DFT results

At the TASK level, interstitial H near the a-Al$_2$O$_3$/a-InGa$_3$Zn$_2$O$_8$ interface (6.4 Å into the amorphous InGa3Zn2O8 from interface 1, bonded to 1 O at charge +1, bonded to 2 Zn at charge -1) (remark: one site in one model; shallow levels aren't counted) shows a q(E$_F$ = E$_{VBM}$), a-InGa$_3$Zn$_2$O$_8$ of 1 e and a most stable charge state when E$_F$ lies at the CBM of a-InGa$_3$Zn$_2$O$_8$ of -1 e.